{"compound": "VRh₃", "space_group": "No. 221", "system": "Mo-on-Rh substitution (Mo(Rh)), sublattice concentration 1/24", "method": "PET-MAD-S 1.6 (machine-learned potential)", "substitution energy E_sub [eV]": 0.90}
{"compound": "Hf₂CuAs₄", "space_group": "No. 115", "system": "Ag-on-Cu substitution (Ag(Cu)), sublattice concentration 1/4", "method": "SOGGA", "remark": "doubtful: it includes the strain energy of another functional's geometry", "substitution energy E_sub [eV]": 0.65}
{"compound": "Ag₃SnSe₄", "space_group": "No. 121", "system": "Cu-on-Ag substitution (Cu(Ag)) (site 2 of 2), sublattice concentration 1/12", "method": "HSE06 hybrid DFT", "substitution energy E_sub [eV]": -0.29}
{"compound": "SiBiTe₃", "system": "Ge-on-Bi substitution (Ge(Bi)) in a sheet, sublattice concentration 1/6", "method": "HSE06 hybrid DFT", "remark": "doubtful: it includes the strain energy of another functional's geometry", "substitution energy E_sub [eV]": 1.09}
{"compound": "Sc₂AgGa₂", "space_group": "No. 12", "system": "Zr-on-Sc substitution (Zr(Sc)) (next to 4 Ag and 6 Ga), sublattice concentration 1/12", "method": "r2SCAN meta-GGA", "substitution energy E_sub [eV]": 0.29}
{"compound": "ordered Rb₀.₅K₀.₅CaSb", "space_group": "No. 99", "system": "Sr-on-Rb substitution (Sr(Rb)), sublattice concentration 1/4", "method": "r2SCAN meta-GGA", "substitution energy E_sub [eV]": 0.53}
{"compound": "Ga₆AlSb₇", "space_group": "No. 1", "system": "Cd-on-Ga substitution (Cd(Ga)) (site 5 of 6), sublattice concentration 1/12", "method": "HSE06 hybrid DFT", "remark": "doubtful: it includes the strain energy of another functional's geometry", "substitution energy E_sub [eV]": 0.91}
{"compound": "BaSi₂", "space_group": "No. 212", "system": "Zr-on-Ba substitution (Zr(Ba)), sublattice concentration 1/8", "method": "r2SCAN meta-GGA", "substitution energy E_sub [eV]": 2.19}
{"compound": "K₂CaHfSe₄", "space_group": "No. 10", "system": "Sb-on-Ca substitution (Sb(Ca)), sublattice concentration 1/4", "method": "r2SCAN meta-GGA", "substitution energy E_sub [eV]": 4.70}
{"compound": "ScZr₉In₂", "space_group": "No. 123", "system": "Pb-on-In substitution (Pb(In)), sublattice concentration 1/4", "method": "r2SCAN meta-GGA", "substitution energy E_sub [eV]": 0.24}
{"compound": "Y₃Cu₃Sb₄", "space_group": "No. 220", "system": "Ge-on-Sb substitution (Ge(Sb)), sublattice concentration 1/16", "method": "HSE06 hybrid DFT", "substitution energy E_sub [eV]": 1.14}
{"compound": "TiCu₃Zn₄", "space_group": "No. 123", "system": "Fe-on-Cu substitution (Fe(Cu)) (site 3 of 3), sublattice concentration 1/12", "method": "DFT (PBEsol)", "substitution energy E_sub [eV]": 0.95}
{"compound": "RuO₂", "space_group": "No. 205", "system": "Pt-on-Ru substitution (Pt(Ru)), sublattice concentration 1/8", "method": "r2SCAN meta-GGA", "substitution energy E_sub [eV]": 1.56}
{"compound": "inverse perovskite Ba₃PbO", "system": "As-on-Pb substitution (As(Pb)), sublattice concentration 1/7", "method": "vdW-DF", "remark": "doubtful: it includes the strain energy of another functional's geometry", "substitution energy E_sub [eV]": -0.50}
{"compound": "beta-MoSi2", "space_group": "P6222", "system": "Cu substituting for Mo, 1 in 9", "method": "DFT (PBEsol)", "substitution energy E_sub [eV]": 3.44}
{"compound": "eta-carbide Nb₃Cr₃C", "system": "vanadium-on-Cr substitution (6-fold site), sublattice concentration 1/12", "method": "r2SCAN meta-GGA", "substitution energy E_sub [eV]": -0.46}
{"compound": "CdB₂GeO₆", "space_group": "No. 148", "system": "Zn-on-Cd substitution (Zn(Cd)), sublattice concentration 1/4", "method": "LAK", "remark": "doubtful: it includes the strain energy of another functional's geometry", "substitution energy E_sub [eV]": 0.16}
{"compound": "Mg2Zn2STe3", "space_group": "Pm", "system": "I substituting for S, 1 in 4", "method": "SevenNet-l3i5 (machine-learned potential)", "substitution energy E_sub [eV]": 0.48}
{"compound": "CaP", "space_group": "No. 189", "system": "Sn-on-P substitution (Sn(P)) (site 1 of 2), sublattice concentration 1/18", "method": "optB86b-vdW", "remark": "doubtful: it includes the strain energy of another functional's geometry", "substitution energy E_sub [eV]": 2.11}
{"compound": "HgIn2Se2Te2", "space_group": "C2", "system": "Ga substituting for In (site 1 of 2), 1 in 10", "method": "r2SCAN+SOC", "remark": "doubtful: it includes the strain energy of another functional's geometry", "substitution energy E_sub [eV]": 0.10}
{"compound": "Y₅Ni₂Te", "space_group": "No. 69", "system": "I-on-Te substitution (I(Te)), sublattice concentration 1/4", "method": "vdW-DF-cx", "remark": "doubtful: it includes the strain energy of another functional's geometry", "substitution energy E_sub [eV]": 0.49}
{"compound": "Nb₅Si₂P", "space_group": "No. 69", "system": "Zn-on-Si substitution (Zn(Si)), sublattice concentration 1/8", "method": "r2SCAN meta-GGA", "substitution energy E_sub [eV]": 1.10}
{"compound": "K2TaSnO6", "space_group": "Fm-3m", "system": "Sb substituting for Sn, 1 in 4", "method": "OFR2", "remark": "doubtful: it includes the strain energy of another functional's geometry", "substitution energy E_sub [eV]": -0.96}
{"compound": "Ba₂WO₅", "space_group": "No. 62", "system": "Ag-on-W substitution (Ag(W)), sublattice concentration 1/4", "method": "DFT (PBEsol)", "substitution energy E_sub [eV]": 12.15}